Formula & Case & Functional & Remark & Result \\
\hline
amorphous In-Ga oxide (In:Ga = 1:2) & O atom (bonded to 3 Ga; 3.16 Å from the defect) at interstitial H (charge +1; as a hydroxyl; nearest metals Ga at 2.5 Å, Ga at 2.7 Å, Ga at 2.7 Å, In at 2.7 Å and Ga at 3.3 Å) & r²SCAN & such values missed their lab check; a learned potential made the glass & ¹⁷O NMR quadrupolar coupling parameter C_Q 6.48 MHz; electric field gradient asymmetry parameter 0.24 \\
α-GaN & As(N)-Ca(Ga) pair, ground-state configuration in each charge state & HSE06 & a charge isn't stable at this strain; not checked against measurements & ΔE_form (+2% biaxial strain, (001) plane, q = +1, EF at VBM) -853 meV \\
amorphous In-Ga-Zn oxide (In:Ga:Zn = 1:1:2) & O atom (bonded to 2 Ga and 1 Zn; 1.69 Å from the defect) at an O vacancy (charge 0; the missing O was bonded to 2 Ga and 1 Zn; nearest metals Zn at 1.5 Å, Ga at 1.8 Å, Ga at 2.1 Å, Zn at 3.1 Å and Zn at 3.3 Å) & r²SCAN & not checked against measurements; a learned potential made the glass; includes a lasting rearrangement of the glass; with the core hole its sign may differ & initial-state ΔBE(O 1s) vs. the O mean in the defect-free film -0.02 eV; O 1s binding energy shift in the initial-state approximation, relative to the same atom without the defect 0.15 eV \\
otherwise H-passivated Si(001)-(2 × 1) surface & reaction GeH3SiH3(g) → GeH2SiH3* + H* (dissociative adsorption) at the two atoms of one dimer (bare Si and bare Si), periodic cell with a 2.36 nm² cross section & RPBE//r2SCAN+rVV10 & not checked against measurements & adsorption energy prior to reaction (negative values indicate binding) 0.08 eV; ΔE_rxn (separated reactants → product) -1.78 eV \\
Zr-segregated Ru(0001)/TaN(0001) coincidence interface, with TaN in the WC prototype and Ta-terminated & on the most open Ru position, 1 solute per 1.01 nm², 16:13 surface-cell ratio, 13.9° in-plane rotation, TaN under 2.2% and 2.2% strain & r²SCAN & not checked against measurements; an idealized interface, with no sites tried inside the TaN & segregation energy from substitutional solution in bulk ruthenium (negative when the solute is bound) 0.06 eV \\
H interstitial in 1:3:2 (In:Ga:Zn) amorphous In-Ga-Zn oxide & sample #1, 168 atoms & HSE06 + transition-state theory with r2SCAN prefactors & a learned potential made the glass; the activation energy is too high, to judge by measurements & log₁₀(D / cm² s⁻¹) at 100 °C for EF = E_CBM, including trapping at q = -1 -19.1; log₁₀(D / cm² s⁻¹) at 200 °C for EF = E_CBM, including trapping at q = -1 -15.4 \\
In-Ga-Zn oxide (amorphous, 2:1:1 metal atomic ratio) & O atom (neighbours In at 2.01 Å (which has 5 O), In at 2.12 Å (4 O), In at 2.15 Å (6 O); 3.02 Å from the defect) at an O vacancy (charge 0; the missing O was bonded to 3 In and 1 Ga; nearest metals In at 1.8 Å, Ga at 1.9 Å, In at 2.6 Å, In at 3.4 Å and In at 3.6 Å) & LAK with a full core hole on r2SCAN geometries & such values missed their lab check; a learned potential made the glass & shift in the O K-edge absorption threshold with respect to the same atom without the defect -0.75 eV; change in oxygen K-edge X-ray absorption centroid energy from that of the same atom without the defect 0.02 eV \\
hexagonal Al₀.₇₅Sc₀.₂₅N (layered, basal planes fixed flat) with site occupancies of 2.08% Be (cation) and 2.08% O (anion) & fully relaxed Al₃₅Sc₁₂BeN₄₇O supercell, one special quasi-random structure & r2SCAN+rVV10 & - & average QTAIM atomic charge of Al 2.52 e; average QTAIM atomic charge of Sc 1.88 e; average QTAIM atomic charge of Be 1.75 e; average QTAIM atomic charge of N -2.36 e; average QTAIM atomic charge of O -1.67 e \\